Calculated properties

cyclo[C(CHCH)CCCHCHCH]* + O* → cyclo[C(CHC)CCCHCHCH]* + OH* on Mo(321) by optB88-vdW//rev-vdW-DF2 (remark: not checked against measurements) → reaction energy at infinite separation of the adsorbed species 0.25 eV
dissociation of SiHOC(CF3)(CHC(CF3)(O))* into hfac* and SiH* on the Ru(0001) surface, hfac: hexafluoroacetylacetonate by RPBE//rev-vdW-DF2 (remark: not checked against measurements) → reaction energy at infinite separation of the adsorbed species -0.14 eV
the reaction SiF2CH3* → SiFCH3* + F* on Si-terminated NiSi2(111) by r2SCAN+rVV10//rev-vdW-DF2 (remark: not checked against measurements) → reaction energy at infinite separation of the adsorbed species 0.37 eV
amorphous Si3N4 film surface with NH2 and NH site densities of 4.3 and 4.3 nm⁻², respectively, reaction N-H* + HfCl4 → N-HfCl3* + HCl at a full inhibitor layer of acetylacetone (enol) (bound by Hacac + NH2* → C5H7O2* + NH3; 3.4 per nm²), less one molecule per cell,, 1.16 nm² cell by rev-vdW-DF2//r2SCAN+rVV10 (remark: not checked against measurements; its edge-sharing tetrahedra may be unusually reactive; one patch of a glass that a learned potential made; the separated products may be too high; the slab has a lower form) → ΔE_r for non-interacting reactants going to non-interacting products 0.78 eV
MoNF(a) + H(a) → MoN(a) + HF(a) step on a β-Mo2N(001) slab with both Mo and N in the terminating layer by RPBE//rev-vdW-DF2 (remark: this method puts whole depositions too far uphill) → reaction energy at infinite separation of the adsorbed species 2.19 eV
the reaction N2* → 2 N* on Si-terminated NbSi2(10-12) by rev-vdW-DF2 (remark: not checked against measurements; the surface itself rearranges) → reaction energy at infinite separation of the adsorbed species -2.04 eV
SiClCH3* → CH3* + SiCl* on Ru/Si-terminated RuSi(110) with the CsCl structure by rev-vdW-DF2 (remark: not checked against measurements) → reaction energy at infinite separation of the adsorbed species 0.74 eV
fragmentation of surface-bound Rh(cyclo[CCHCHCHCH])(cod) into Rh(cod) and cyclo[CCHCHCHCH] adsorbates on rhodium (211), cod: 1,5-cyclooctadiene by rev-vdW-DF2 (remark: this method puts whole depositions too far uphill) → reaction energy at infinite separation of the adsorbed species -0.37 eV
the reaction CH2C(O)CHNCHO* → OCHNCHCO* + CH2* on Cu(111) by RPBE//rev-vdW-DF2 (remark: not checked against measurements) → reaction energy at infinite separation of the adsorbed species 1.31 eV
OH-terminated amorphous SiO2 (4.1 OH nm⁻²), reaction [C2H3O2]* + MoCl5 → Cl* + [C2H3O2]MoCl4 at a full inhibitor layer of acetic acid (bound by AcOH + OH* → C2H3O2* + H2O; 3.4 per nm²), less one molecule per cell,, 1.45 nm² cell by HSE06-D3(BJ)//r2SCAN+rVV10 (remark: not checked against measurements; one patch of a glass that a learned potential made; the slab has a lower form) → final-state energy with products adsorbed, relative to reactants at infinite separation -0.79 eV, ΔE_r for non-interacting reactants going to non-interacting products 0.06 eV
SiFI* → SiF* + I* on the Si/Ti-terminated C54-TiSi2(131) surface (lattice parameters a < b < c) by r2SCAN+rVV10//rev-vdW-DF2 (remark: not checked against measurements) → reaction energy at infinite separation of the adsorbed species -0.22 eV
decomposition of surface-bound CNH2 to surface-bound CNH and hydrogen adatom on Ni(111) by r2SCAN+rVV10//rev-vdW-DF2 (remark: not checked against measurements) → reaction energy at infinite separation of the adsorbed species 0.10 eV